First-principles data

compound & case & method & result \\
\hline
first transition state in the aqueous cleavage of the B-N bond of B(OH)2-NHB(NH2)2 (a cluster model of boron nitride) by acid hydrolysis with H3O⁺ & 3 further explicit waters, etchant at 1 mol/L, associative path; at this point: B-O forms & ωB97M-V/SMD//B3LYP-D4 & WBI(B–N_leaving) 0.70; IAO charge on the central B atom 0.89 e; IAO partial charge of the leaving nitrogen atom -0.70 e; Wiberg bond index of the forming B–O bond 0.25 \\
third transition state in the aqueous cleavage of the B-N bond of B(OH)2-NHSiH3 (a cluster model of SiBN) by water (helped by H3PO4) & 3 further explicit waters, etchant at 1 mol/L, associative path; at this point: B-N breaks & ωB97M-V/SMD//B3LYP-D4 & WBI(B–N_leaving) 0.23; IAO charge on the central B atom 0.92 e; IAO partial charge of the leaving nitrogen atom -0.96 e \\
third intermediate in the aqueous cleavage of the B-N bond of B(NH2)(OH)-NHB(NH2)2 (a cluster model of boron nitride) by acid hydrolysis with H3O⁺ & 3 further explicit waters, etchant at 1 mol/L, associative path; at this point: adduct & ωB97M-V/SMD//B3LYP-D4 & WBI(B–N_leaving) 0.64; IAO charge on the central B atom 0.87 e; IAO partial charge of the leaving nitrogen atom -0.72 e \\
second intermediate in the aqueous cleavage of the B-N bond of B(OH)2-NHBH2 (a cluster model of boron nitride) by water (helped by H3PO4) & 3 further explicit waters, etchant at 1 mol/L, associative path; at this point: adduct & ωB97M-V/SMD//B3LYP-D4 & WBI(B–N_leaving) 0.47; IAO charge on the central B atom 0.90 e; IAO partial charge of the leaving nitrogen atom -0.76 e \\
second intermediate in the aqueous cleavage of the B-N bond of B(OH)2-NHB(NH2)2 (a cluster model of boron nitride) by acid hydrolysis with H3O⁺ & 3 further explicit waters, etchant at 1 mol/L, associative path; at this point: adduct & ωB97M-V/SMD//B3LYP-D4 & WBI(B–N_leaving) 0.52; IAO charge on the central B atom 0.89 e; IAO partial charge of the leaving nitrogen atom -0.74 e \\
the third transition state in the aqueous cleavage of the B-N bond of B(OH)2-NHBH2 (a cluster model of boron nitride) by HF with H3O⁺ & 3 further explicit waters, etchant at 1 mol/L, its parts already together, associative path; at this point: H transfer & ωB97M-V/SMD//B3LYP-D4 & WBI(B–N_leaving) 0.67; IAO charge on the central B atom 0.96 e; IAO partial charge of the leaving nitrogen atom -0.83 e \\
first intermediate in the aqueous cleavage of the B-N bond of B(OH)2-NHBH2 (a cluster model of boron nitride) by H3PO4 & 3 further explicit waters, etchant at 1 mol/L, associative path; at this point: adduct & ωB97M-V/SMD//B3LYP-D4 & WBI(B–N_leaving) 0.77; IAO charge on the central B atom 0.85 e; IAO partial charge of the leaving nitrogen atom -0.82 e \\
third transition state in the aqueous cleavage of the B-N bond of B(OH)2-NHB(NH2)2 (a cluster model of boron nitride) by water & 3 further explicit waters, in pure water, associative path; at this point: B-N breaks & ωB97M-V/SMD//B3LYP-D4 & WBI(B–N_leaving) 0.27; IAO charge on the central B atom 0.91 e; IAO partial charge of the leaving nitrogen atom -0.79 e \\
second transition state for B–N bond cleavage by aqueous F⁻ in the SiBN cluster model B(OH)2-NHSiH3 & 3 further explicit waters, etchant at 1 mol/L, associative path; at this point: H transfer & ωB97M-V/SMD//B3LYP-D4 & WBI(B–N_leaving) 0.67; IAO charge on the central B atom 0.91 e; IAO partial charge of the leaving nitrogen atom -0.94 e \\
first saddle point along the B–N bond-breaking path for B(OH)2-NHSiH3 (SiBN cluster model) + F⁻ in water & 3 further explicit waters, etchant at 1 mol/L, associative path; at this point: B-F forms & ωB97M-V/SMD//B3LYP-D4 & WBI(B–N_leaving) 0.92; IAO charge on the central B atom 0.86 e; IAO partial charge of the leaving nitrogen atom -1.05 e; Wiberg bond index of the forming B–F bond 0.30 \\
second transition state in the aqueous cleavage of the B-N bond of B(OH)2-NHB(NH2)2 (a cluster model of boron nitride) by H3PO4 & 3 further explicit waters, etchant at 1 mol/L, associative path; at this point: H transfer & ωB97M-V/SMD//B3LYP-D4 & WBI(B–N_leaving) 0.68; IAO charge on the central B atom 0.85 e; IAO partial charge of the leaving nitrogen atom -0.84 e \\
first intermediate in the aqueous cleavage of the B-N bond of B(NH2)(OH)-NHB(NH2)2 (a cluster model of boron nitride) by F⁻ & 3 further explicit waters, etchant at 1 mol/L, associative path; at this point: adduct & ωB97M-V/SMD//B3LYP-D4 & WBI(B–N_leaving) 0.81; IAO charge on the central B atom 0.85 e; IAO partial charge of the leaving nitrogen atom -0.89 e; Wiberg index of the B–F bond just formed 0.64 \\
first intermediate in the aqueous cleavage of the B-N bond of B(OH)2-NHB(NH2)2 (a cluster model of boron nitride) by HF2⁻ & 3 further explicit waters, etchant at 1 mol/L, associative path; at this point: adduct & ωB97M-V/SMD//B3LYP-D4 & WBI(B–N_leaving) 0.77; IAO charge on the central B atom 0.89 e; IAO partial charge of the leaving nitrogen atom -0.87 e; Wiberg index of the B–F bond just formed 0.61 \\
second transition state in the aqueous cleavage of the B-N bond of B(OH)2-NHB(NH2)2 (a cluster model of boron nitride) by F⁻ & 3 further explicit waters, etchant at 1 mol/L, associative path; at this point: H transfer & ωB97M-V/SMD//B3LYP-D4 & WBI(B–N_leaving) 0.68; IAO charge on the central B atom 0.91 e; IAO partial charge of the leaving nitrogen atom -0.82 e \\
fourth transition state in the aqueous cleavage of the B-N bond of B(OH)2-NHBH2 (a cluster model of boron nitride) by H3PO4 & 3 further explicit waters, etchant at 1 mol/L, associative path; at this point: B-N breaks and H transfer & ωB97M-V/SMD//B3LYP-D4 & WBI(B–N_leaving) 0.33; IAO charge on the central B atom 0.89 e; IAO partial charge of the leaving nitrogen atom -0.76 e \\
first intermediate in the aqueous cleavage of the B-N bond of B(OH)2-NHBH2 (a cluster model of boron nitride) by HF2⁻ & 3 further explicit waters, etchant at 1 mol/L, associative path; at this point: adduct & ωB97M-V/SMD//B3LYP-D4 & WBI(B–N_leaving) 0.79; IAO charge on the central B atom 0.90 e; IAO partial charge of the leaving nitrogen atom -0.81 e; Wiberg index of the B–F bond just formed 0.64 \\
second transition state in the aqueous cleavage of the B-N bond of B(OH)2-NHSiH3 (a cluster model of SiBN) by acid hydrolysis with H3O⁺ & 3 further explicit waters, etchant at 1 mol/L, associative path; at this point: H transfer & ωB97M-V/SMD//B3LYP-D4 & WBI(B–N_leaving) 0.61; IAO charge on the central B atom 0.89 e; IAO partial charge of the leaving nitrogen atom -0.85 e \\
second transition state in the aqueous cleavage of the B-N bond of B(NH2)(OH)-NHB(NH2)2 (a cluster model of boron nitride) by F⁻ & 3 further explicit waters, etchant at 1 mol/L, associative path; at this point: H transfer & ωB97M-V/SMD//B3LYP-D4 & WBI(B–N_leaving) 0.69; IAO charge on the central B atom 0.87 e; IAO partial charge of the leaving nitrogen atom -0.82 e \\
fourth transition state in the aqueous cleavage of the B-N bond of B(NH2)(OH)-NHB(NH2)2 (a cluster model of boron nitride) by acid hydrolysis with H3O⁺ & 3 further explicit waters, etchant at 1 mol/L, associative path; at this point: B-N breaks & ωB97M-V/SMD//B3LYP-D4 & WBI(B–N_leaving) 0.18; IAO charge on the central B atom 0.92 e; IAO partial charge of the leaving nitrogen atom -0.80 e \\